First-principles data

r²SCAN predicts that Na3Cd2SbO6 [C2/m] has a bulk modulus K of 93 GPa.
r2SCAN+rVV10 gives the (10-10) surface plane of MgAuTe2 [P-3m1] (remark: perhaps lowered by a distortion) a γ_surf of 0.30 J/m2.